| Crystal | Space group | Case | Method | Remark | Result | experiment |
|---|---|---|---|---|---|---|
| rhombohedral ZnHg$_{2}$MgTe$_{4}$ | R3m | R3m order with 10% unlike pairs | PBEsol | - | ΔH$_{f}$ -0.36 eV atom⁻¹ | - |
| trigonal PbCoIrO$_{6}$ | P-31m | - | AM05 | - | DOS within ~0.4 eV of E$_{F}$ 0.682 states/eV per atom; spin polarization P close to the Fermi level -16.58 %; largest local spin magnetic moment μ$_{spin}$ 0.443 μB | - |
| CaSiOSe2 | P212121 | - | HSE06 | - | ΔH$_{f}$ -1.88 eV atom⁻¹ | - |
| orthorhombic GaIn$_{4}$P$_{4}$Sb | Imm2 | - | MACE-MPA-0 (machine-learned potential) | without LO-TO splitting | highest-frequency Γ mode without LO–TO splitting 317 cm^-1 | - |
| orthorhombic IrW | Cmmm | - | HSE06 | - | DOS within ~0.2 eV of E$_{F}$ 0.537 states/eV per atom; mean Fermi speed 4.836 10⁵ m/s | - |
| monoclinic C$_{7}$H$_{9}$N | C2/c | at 6 GPa | HSE06+BSE | - | electron–hole binding energy of the lowest direct excitonic state 1.843 eV; optical gap (lowest bright exciton) 2.860 eV; 589 nm refractive index with excitonic contributions included 2.014 | - |
| monoclinic Al$_{3}$Ga$_{2}$BAs$_{6}$ | Cm | - | EV93 | - | effective mass of electrons 0.20 m₀ | - |
| rhombohedral Bi | R-3m | +1.5% uniaxial strain along [11-20], other dimensions held | HSE06 | - | calculated band gap 0.00 eV | unstrained Bi (R-3m): smallest direct gap = 0.01 eV (0 K, L-point gap of a semimetal, indirect band overlap) |
| monoclinic CoY$_{3}$Te | P2$_{1}$/m | - | r²SCAN | - | ΔH$_{f}$ -0.68 eV atom⁻¹ | - |
| tetragonal MnZr$_{2}$ | I4/mmm | - | LDA | - | lowest zone-centre optic mode frequency (negative when imaginary) 113.0 cm^-1 | - |
| trigonal Sc$_{2}$C | P-3m1 | - | r2SCAN+rVV10 | - | average volume per atom 17.9 Å³ per atom | - |
| trigonal ordered Sc$_{4.5}$Al$_{1.5}$N | P-3m1 | - | MACE-MPA-0 (machine-learned potential) | - | ΔH$_{f}$ -0.85 eV atom⁻¹ | - |
| Y2InGa2N5 | I4mm | - | PBEsol | - | median energy of optical excitations 4.661 eV | - |
| trigonal Al$_{4}$AgCo$_{3}$ | P3m1 | - | v2-sregTM | - | DOS within ~0.2 eV of E$_{F}$ 0.615 states/eV per atom; spin polarization P close to the Fermi level -38.54 %; largest local spin magnetic moment μ$_{spin}$ 1.638 μB | - |
| monoclinic TiPbAs$_{2}$O$_{8}$ | C2/m | +3% biaxial strain in the (010) plane | r²SCAN | - | strain energy 6.709 meV per atom; mean in-plane stress σ$_{∥}$ (positive = tensile) 2.778 GPa | - |
| RbFeI3 | P63/mmc | spins up-up-down-down | PBEsol | - | magnetic moment per atom 0.00 μB/atom | - |
| trigonal TaTi$_{3}$Se$_{8}$ | P-3m1 | on the lattice of Hf3TaSe8 | rev-vdW-DF2 | - | DOS within ~0.4 eV of E$_{F}$ 0.521 states/eV per atom | - |
| orthorhombic ReTiV$_{2}$S$_{8}$ | Pmm2 | - | LDA | doubtful: it includes the strain energy of another functional's geometry | ΔH$_{f}$ -1.17 eV atom⁻¹ | - |
| trigonal Mg$_{2}$SiS$_{4}$ | P-3m1 | - | TPSSh | - | optical absorption threshold at 10 per micron 4.977 eV; optical reflectance for 589 nm light 15.19 %; refractive index at a wavelength of 589 nm 2.278; Im(ñ) at 589 nm 0.000; refractive index at a wavelength of 193 nm 3.075; Im(ñ) at 193 nm 1.098 | - |
| HfAgZn2 | Fm-3m | - | N12 | - | C$_{44}$ 55.81 GPa; Poisson's ratio (Hill) 0.334; polycrystalline longitudinal sound velocity 3.971 km/s; speed of sound (shear waves, polycrystal) 1.984 km/s; Debye temperature Θ$_{D}$ from the average sound velocity 261.4 K | - |
| hexagonal Al$_{3}$Ru | P6$_{3}$/mmc | - | PET-MAD-S 1.6 (machine-learned potential) | - | average volume per atom 15.2 Å³ per atom | - |
| triclinic C$_{4}$H$_{6}$N$_{4}$O$_{3}$Se$_{2}$ | P-1 | at 1 GPa | r2SCAN+D3(BJ) | - | effective mass of electrons 2.37 m₀ | - |
| hexagonal CuAgSe | P6$_{3}$/mmc | - | r²SCAN | - | volumetric mass density 7.658 g/cm³; average distance from each atom to its closest neighbor 2.589 angstrom; a 4.118 angstrom; lattice parameter c 7.394 angstrom; average Ag-site bond length (12 nearest neighbors) 3.012 angstrom | CuAgSe (eucairite): density = 7.7 g/cm³ |
| monoclinic Ga$_{2}$In$_{2}$P$_{3}$Sb | Cm | +1.5% biaxial strain in the (010) plane | PBEsol | - | strain energy 4.220 meV per atom; mean in-plane stress σ$_{∥}$ (positive = tensile) 1.881 GPa | - |